DFT results

When rhombohedral Au5Sn (R32) is calculated with r²SCAN, the 1D u_rms(Au) at 0 K is 0.040 Å and the 1D u_rms(Sn) at 0 K is 0.043 Å.
We ran r2SCAN+U on orthorhombic NiFeTa4O12 (Cmmm) and found that its 1D u_rms(Ni) at 0 K is 0.040 Å, its 1D u_rms(Fe) at 0 K is 0.042 Å, its 1D u_rms(Ta) at 0 K is 0.030 Å and its 1D u_rms(O) at 0 K is 0.054 Å.
When LiNd2IrO6 (P21/c) is calculated with r²SCAN, the 1D u_rms(Li) at 0 K is 0.088 Å, the 1D u_rms(Nd) at 0 K is 0.033 Å, the 1D u_rms(Ir) at 0 K is 0.026 Å and the 1D u_rms(O) at 0 K is 0.056 Å.
We ran r2SCAN+rVV10 on tetragonal Mg4MnTe5 (I-4) and found that its 1D u_rms(Mg) at 0 K is 0.064 Å, its 1D u_rms(Mn) at 0 K is 0.053 Å and its 1D u_rms(Te) at 0 K is 0.044 Å.
When monoclinic Zn4MnSe5 (Cm) is calculated with r²SCAN, the 1D u_rms(Zn) at 0 K is 0.049 Å, the 1D u_rms(Mn) at 0 K is 0.051 Å and the 1D u_rms(Se) at 0 K is 0.043 Å.
When triclinic CdAl2SeS3 (P1) is calculated with r²SCAN, the 1D u_rms(Cd) at 0 K is 0.046 Å, the 1D u_rms(Al) at 0 K is 0.052 Å, the 1D u_rms(Se) at 0 K is 0.044 Å and the 1D u_rms(S) at 0 K is 0.054 Å.
When rhombohedral CaBi2HfO6 (R3) is calculated with r²SCAN, the 1D u_rms(Ca) at 0 K is 0.045 Å, the 1D u_rms(Bi) at 0 K is 0.033 Å, the 1D u_rms(Hf) at 0 K is 0.030 Å and the 1D u_rms(O) at 0 K is 0.060 Å.
When wolframite-type MnMoO4 is calculated with r2SCAN+U, the 1D u_rms(Mn) at 0 K is 0.044 Å, the 1D u_rms(Mo) at 0 K is 0.033 Å and the 1D u_rms(O) at 0 K is 0.056 Å.
When CuCdAlTe3 (Cm) is calculated with r2SCAN+rVV10, the 1D u_rms(Cu) at 0 K is 0.053 Å, the 1D u_rms(Cd) at 0 K is 0.047 Å, the 1D u_rms(Al) at 0 K is 0.055 Å and the 1D u_rms(Te) at 0 K is 0.040 Å.
We ran r²SCAN on orthorhombic Cu2CdGeSe2S2 (Fmm2) and found that its 1D u_rms(Cu) at 0 K is 0.054 Å, its 1D u_rms(Cd) at 0 K is 0.046 Å, its 1D u_rms(Ge) at 0 K is 0.041 Å, its 1D u_rms(Se) at 0 K is 0.043 Å and its 1D u_rms(S) at 0 K is 0.051 Å.
When monoclinic AgGe2As3 (Cc) is calculated with r²SCAN, the 1D u_rms(Ag) at 0 K is 0.048 Å, the 1D u_rms(Ge) at 0 K is 0.043 Å and the 1D u_rms(As) at 0 K is 0.043 Å.
We ran r²SCAN on monoclinic ordered AgSe0.5S1.5 (Cc) and found that its 1D u_rms(Ag) at 0 K is 0.058 Å, its 1D u_rms(Se) at 0 K is 0.046 Å and its 1D u_rms(S) at 0 K is 0.058 Å.
We ran r²SCAN on hexagonal NbGe2 (P6_222) and found that its 1D u_rms(Nb) at 0 K is 0.032 Å and its 1D u_rms(Ge) at 0 K is 0.038 Å.
We ran r²SCAN on monoclinic SrLaO2(O2) (Cm) and found that its 1D u_rms(Sr) at 0 K is 0.041 Å, its 1D u_rms(La) at 0 K is 0.034 Å and its 1D u_rms(O) at 0 K is 0.068 Å.
When rhombohedral LiSr3Be3(BO3)3F4 (R3m) is calculated with r²SCAN, the 1D u_rms(Li) at 0 K is 0.086 Å, the 1D u_rms(Sr) at 0 K is 0.042 Å, the 1D u_rms(Be) at 0 K is 0.059 Å, the 1D u_rms(B) at 0 K is 0.053 Å, the 1D u_rms(O) at 0 K is 0.059 Å and the 1D u_rms(F) at 0 K is 0.062 Å.
We ran r²SCAN on alpha-NaVO3 and found that its 1D u_rms(Na) at 0 K is 0.068 Å, its 1D u_rms(V) at 0 K is 0.044 Å and its 1D u_rms(O) at 0 K is 0.068 Å.
We ran r2SCAN+rVV10 on LiAlP2S6 (C2/c) and found that its 1D u_rms(Li) at 0 K is 0.104 Å, its 1D u_rms(Al) at 0 K is 0.055 Å, its 1D u_rms(P) at 0 K is 0.047 Å and its 1D u_rms(S) at 0 K is 0.055 Å.
When rhombohedral CdGa4Sb4S (R3m) is calculated with r2SCAN+rVV10, the 1D u_rms(Cd) at 0 K is 0.046 Å, the 1D u_rms(Ga) at 0 K is 0.045 Å, the 1D u_rms(Sb) at 0 K is 0.039 Å and the 1D u_rms(S) at 0 K is 0.054 Å.
We ran r2SCAN+rVV10 on tetragonal Ag2MgGeSe4 (I-4) and found that its 1D u_rms(Ag) at 0 K is 0.059 Å, its 1D u_rms(Mg) at 0 K is 0.063 Å, its 1D u_rms(Ge) at 0 K is 0.043 Å and its 1D u_rms(Se) at 0 K is 0.048 Å.
When triclinic Mg2MnTaO6 (P1) is calculated with r2SCAN+U, the 1D u_rms(Mg) at 0 K is 0.050 Å, the 1D u_rms(Mn) at 0 K is 0.037 Å, the 1D u_rms(Ta) at 0 K is 0.027 Å and the 1D u_rms(O) at 0 K is 0.053 Å.
When oxammite ((NH4)2C2O4·H2O) is calculated with r2SCAN+rVV10, the 1D u_rms(C) at 0 K is 0.061 Å, the 1D u_rms(H) at 0 K is 0.137 Å, the 1D u_rms(O) at 0 K is 0.075 Å and the 1D u_rms(N) at 0 K is 0.074 Å.
We ran r²SCAN on Ag2BeGeSe4 (I-4) and found that its 1D u_rms(Ag) at 0 K is 0.054 Å, its 1D u_rms(Be) at 0 K is 0.072 Å, its 1D u_rms(Ge) at 0 K is 0.042 Å and its 1D u_rms(Se) at 0 K is 0.045 Å.
We ran r²SCAN on tetragonal CuGaCl4 (P-42c) and found that its 1D u_rms(Cu) at 0 K is 0.065 Å, its 1D u_rms(Ga) at 0 K is 0.050 Å and its 1D u_rms(Cl) at 0 K is 0.066 Å.
We ran r2SCAN+U on Sr3Co2O4Cl2 (I4/mmm) and found that its 1D u_rms(Sr) at 0 K is 0.040 Å, its 1D u_rms(Co) at 0 K is 0.041 Å, its 1D u_rms(O) at 0 K is 0.060 Å and its 1D u_rms(Cl) at 0 K is 0.057 Å.
When orthorhombic Ag2ScAlSe4 (Pmn2_1) is calculated with r2SCAN+rVV10, the 1D u_rms(Ag) at 0 K is 0.059 Å, the 1D u_rms(Sc) at 0 K is 0.053 Å, the 1D u_rms(Al) at 0 K is 0.056 Å and the 1D u_rms(Se) at 0 K is 0.049 Å.
When PdF4 (Fdd2) is calculated with r²SCAN, the 1D u_rms(Pd) at 0 K is 0.035 Å and the 1D u_rms(F) at 0 K is 0.064 Å.
When beta-Li3PO4 is calculated with r²SCAN, the 1D u_rms(Li) at 0 K is 0.079 Å, the 1D u_rms(P) at 0 K is 0.041 Å and the 1D u_rms(O) at 0 K is 0.056 Å.
When rhombohedral Zn3In2Se6 (R3) is calculated with r2SCAN+rVV10, the 1D u_rms(Zn) at 0 K is 0.050 Å, the 1D u_rms(In) at 0 K is 0.042 Å and the 1D u_rms(Se) at 0 K is 0.044 Å.
When hexagonal In3PO4 (P6_3) is calculated with r²SCAN, the 1D u_rms(In) at 0 K is 0.049 Å, the 1D u_rms(P) at 0 K is 0.046 Å and the 1D u_rms(O) at 0 K is 0.067 Å.
When rhombohedral ordered GeTe0.25Se0.75 (R3m) is calculated with r2SCAN+rVV10, the 1D u_rms(Ge) at 0 K is 0.049 Å, the 1D u_rms(Te) at 0 K is 0.039 Å and the 1D u_rms(Se) at 0 K is 0.048 Å.
When orthorhombic SO2 (Aea2) is calculated with r2SCAN+rVV10, the 1D u_rms(S) at 0 K is 0.070 Å and the 1D u_rms(O) at 0 K is 0.090 Å.
We ran r2SCAN+rVV10 on Mg2Cd2Te3Se (C2) and found that its 1D u_rms(Mg) at 0 K is 0.063 Å, its 1D u_rms(Cd) at 0 K is 0.048 Å, its 1D u_rms(Te) at 0 K is 0.043 Å and its 1D u_rms(Se) at 0 K is 0.047 Å.